Calculated properties

PbSiP2 (P3m1) by DFT (PBE) (remark: doubtful: it includes the strain energy of another functional's geometry) → formation energy 0.03 eV per atom
Ba$_{2}$MgF$_{6}$ (P$\bar{3}$m1) by BLYP+D3(BJ) → calculated band gap 5.23 eV